DFT results

LDA predicts that CrB-type YSi (Cmcm) (+3% (100) biaxial strain) has a lowest optical phonon at the zone centre (negative if imaginary) of 148.9 cm⁻¹.
PBEsol gives rhombohedral Ga3B4P7 (R3m) a lowest optical phonon at the zone centre (negative if imaginary) of 58.27 cm⁻¹.